With DFT (r2SCAN), we obtain for Ca$_2$Ge$_6$Sr (P6/mmm) an ε′(633 nm) of -3.4 and an ε$_2$ at 633 nm of 22. With DFT (r2SCAN), we obtain for CuPd$_6$Rh (P4/mmm) a calculated band gap of 0.00 eV. With DFT (r2SCAN), we obtain for Ba$_2$Pt$_2$Sn (Immm) an avg. Bader vol. (Ba) of 26.6 Å³, an avg. Bader vol. (Pt) of 27.9 Å³ and an avg. Bader vol. (Sn) of 29.0 Å³. Calculations on C$_{14}$H$_{12}$BrNO (P2$_1$) with r2SCAN+rVV10 shifted to the HSE06 gap yield a refractive index n along [010] at λ = 589 nm of 1.68, a 589 nm refractive index along an indicatrix axis inclined at 21° to a of 1.88 and a n at 589 nm along the indicatrix axis 35° from the crystallographic c axis of 2.29. With r2SCAN+rVV10, we obtain for CdHO (C2/m) a V$_{zz}$(H) of 4.41 ×10²¹ V/m², an asymmetry parameter of the electric field gradient at H of 0.00, a size of the H NMR quadrupolar coupling C$_Q$ of 0.305 MHz and a highest H NQR frequency of 0.229 MHz. Calculations on O$_6$Pa$_2$Th (P-3m1) with DFT (r2SCAN) yield a V$_{zz}$(Th) of 5.16 ×10²¹ V/m², an asymmetry parameter of the electric field gradient at Th of 0.00, a size of the Th NMR quadrupolar coupling C$_Q$ of 388 MHz and a highest Th NQR frequency of 116 MHz. With DFT (r2SCAN), we obtain for PuSSe (P2$_1$/c) a V/N of 22.5 A^3/atom. With DFT (r2SCAN), we obtain for MgPt2B (P6222) a C$_{11}$ of 188 GPa, a C$_{12}$ of 139 GPa, a C$_{13}$ of 163 GPa, a C$_{33}$ of 213 GPa and a C$_{44}$ of 24.8 GPa. With r2SCAN+U, we obtain for MnSc2TeO8 (Cmmm) an electron m* (∥ c) of 0.58 m₀, a b-axis electron effective mass of 4.9 m₀ and an effective mass of electrons along the crystallographic a axis of 7.9 m₀. With r2SCAN+U, we obtain for KNpCl5 (C2/c) a largest magnetic moment from the spin density integrated over an atomic sphere of 2.85 μ_B, an average spin splitting within 1 eV below the valence band maximum of 0.018 eV and an average spin splitting within 1 eV above the conduction band minimum of 0.007 eV. Calculations on C16H28CuN2O10S4 (P-1) with r2SCAN+rVV10 yield a ΔE$_f$ of -0.47 eV atom⁻¹. Calculations on Nb6VRu (I4/mmm) with DFT (r2SCAN) yield a calculated band gap of 0.00 eV.